DFT results

We ran r2SCAN+rVV10 on amorphous Al26.9Si14.5O36.9N21.7 (remark: a learned potential made the glass) and found that its electronic dielectric constant is 3.24 and its static permittivity εs is 9.11. We ran r2SCAN+rVV10 on amorphous Te-Se-Ge-Sb (28 at.% Se, 20 at.% Ge and 15 at.% Sb, balance Te) (remark: a learned potential made the glass) and found that its electronic dielectric constant is 12.5 and its static permittivity εs is 28.1. When amorphous Ti62Bi38 oxide is calculated with r2SCAN+rVV10 (remark: a learned potential made the glass), the electronic dielectric constant is 5.51 and the static permittivity εs is 35.1. When amorphous Si19.9Hf10.8Al9.2O30.1N30.1 is calculated with r2SCAN+rVV10 (remark: a learned potential made the glass), the electronic dielectric constant is 3.90 and the static permittivity εs is 11.3. We ran r2SCAN+rVV10 on amorphous Se-Ge-As-Sb (26 at.% Ge, 17 at.% As and 13 at.% Sb, balance Se) (remark: a learned potential made the glass) and found that its electronic dielectric constant is 11.0 and its static permittivity εs is 19.7. We ran r2SCAN+rVV10 on amorphous IGTO (In:Ga:Sn = 60:35:5) (remark: a learned potential made the glass) and found that its electronic dielectric constant is 4.25 and its static permittivity εs is 15.5. We ran r2SCAN+rVV10 on amorphous Al-Si-O (cation ratio Al:Si = 90:10) (remark: a learned potential made the glass) and found that its electronic dielectric constant is 2.79 and its static permittivity εs is 8.02. When amorphous Al38Hf36La26 oxide is calculated with r2SCAN+rVV10 (remark: a learned potential made the glass), the electronic dielectric constant is 3.70 and the static permittivity εs is 17.2.